DFT (r2SCAN) run on Ga2Nb2GeSi in Pm, (21-4) surface plane finished: surface energy = 1.69 J/m²
DFT (r2SCAN) run on ZnLiSiPN4 in I-4, (121) surface plane finished: surface energy = 2.49 J/m²
DFT (r2SCAN) run on titanium diphosphide in I4/mcm, (112) surface plane finished: surface energy = 1.27 J/m²
DFT (r2SCAN) run on Hf4LaCa3O12 in Pm, (010) surface plane finished: surface energy = 1.17 J/m²
DFT (r2SCAN) run on ReNb3AgY11O28 in P1, (122) surface plane finished: surface energy = 0.87 J/m²
r²SCAN+rVV10 run on NaMo3Se3 in P63/m, (21-30) surface finished: surface energy = 0.37 J/m²
DFT (r2SCAN) run on Y4GeS4 in C2/m, (31-2) surface plane finished: surface energy = 0.63 J/m²
r²SCAN+rVV10 run on RbSiF5 in P21/c, (11-2) surface finished: surface energy = 0.26 J/m²
DFT (r2SCAN) run on ZrCu in Cmcm, (130) surface finished: surface energy = 1.72 J/m²
r²SCAN+rVV10 run on MgGa2O4 in P-3m1, (0001) surface finished: surface energy = 0.28 J/m²
r²SCAN+rVV10 run on Y6Mg3O2N2Se6F2 in P-1, (1-22) surface finished: surface energy = 0.75 J/m²
r²SCAN+rVV10 run on HgIn6Te4 in P-1, (01-1) surface finished: surface energy = 0.41 J/m²